Q: What does HSE06 + SOC give for the interface of In0.25Al0.25Ga0.5P with Al0.6875Ga0.3125As0.4375P0.5625, coherently strained to (001)-oriented GaAs0.5P0.5?
A: The Ec(Al0.6875Ga0.3125As0.4375P0.5625) - Ec(In0.25Al0.25Ga0.5P) is -0.150 eV, the Ev(In0.25Al0.25Ga0.5P) - Ev(Al0.6875Ga0.3125As0.4375P0.5625) is 0.00845 eV, the calculated energy gap of In0.25Al0.25Ga0.5P is 2.19 eV and the calculated energy gap of Al0.6875Ga0.3125As0.4375P0.5625 is 2.05 eV.